Calculated properties

B3Se2S [P-3m1, No. 164] by HSE06 with spin-orbit coupling => ΔEg (smallest vertical gap minus band gap, HSE06 with SOC) 1.00 eV, SOC-induced band gap narrowing (HSE06) 0.03 eV
Mg15BeSi16As24P8 [P1, No. 1] by r2SCANh => magnetic moment per atom 0.0 Bohr magnetons per atom
AgZn2GaSe4 [I-42m, No. 121] by HSE => computed minimum direct band gap 1.89 eV
HoBeGe [P6_3/mmc, No. 194] by r²SCAN => ΔEf -0.8 eV/atom
Ta8Si5 [C2/c] by GGA-PBEsol => magnetic moment per atom 0.0 Bohr magnetons per atom
nickel dichromate (NiCr2O7) [Cmcm, No. 63], (010) face by HSE06, as a correction to r2SCAN+rVV10 => HSE06 ionisation potential (IP) 9.25 eV
Th3Rh3Sb4 [I-43d, No. 220] by r²SCAN => ΔEf -1.1 eV/atom
SrThPd6 [P4/mmm, No. 123] by r²SCAN => rigidity modulus 48 GPa, Young's modulus E 125 GPa